[DFT-r2SCAN] Co2LaSn2 [P4/nmm]: mean net atomic charge of La from Bader analysis = 1.52 e, mean net atomic charge of Co from Bader analysis = -0.36 e, mean net atomic charge of Sn from Bader analysis = -0.40 e
[r2SCAN+rVV10] Sb3Tb4 [I-43d] (remark: metallic, and in good metals electrons carry most of the heat): B/G = 2.08, longitudinal speed of sound = 3.75 km/s, transverse acoustic velocity = 2.03 km/s, Debye velocity = 2.27 km/s, Debye temperature TD = 224 K, κL,min = 0.48 W/(m·K)
[r2SCAN+rVV10] AgSnSi2Te6 [C2/c]: N(EF) including spin-orbit coupling = 0.41 per eV per atom
[DFT-r2SCAN] ordered Na1.5Li0.5HfSe3 [C2/m]: mean net atomic charge of Na from Bader analysis = 0.86 e, mean net atomic charge of Li from Bader analysis = 0.91 e, mean net atomic charge of Hf from Bader analysis = 2.15 e, mean net atomic charge of Se from Bader analysis = -1.30 e
[DFT-r2SCAN] Sr2Mg3Si4 [C2/m]: number of electrons in occupied 3p states per Si atom = 3.8, EF-referenced center of mass of the occupied Si 3p partial DOS = -3.04 eV
[r2SCAN+rVV10 shifted to the HSE06 gap] C10H17N7O2 [P-1]: refractive index in the long-wavelength limit = 1.78, optical permittivity ε_opt = 3.17, refractive index at a wavelength of 589 nm = 1.87, birefringence in the long-wavelength limit = 0.489, refractive-index anisotropy at 589 nm = 0.635, νd = 7.8
[DFT-r2SCAN] BaCa2Ag2 [I4/mmm]: mean net atomic charge of Ba from Bader analysis = 1.15 e, mean net atomic charge of Ca from Bader analysis = 1.14 e, mean net atomic charge of Ag from Bader analysis = -1.72 e
[DFT-r2SCAN] Hf5MoRu4 [P4/mmm]: real part of the dielectric function at 633 nm = 3.8, imaginary part of the dielectric constant at a wavelength of 633 nm = 26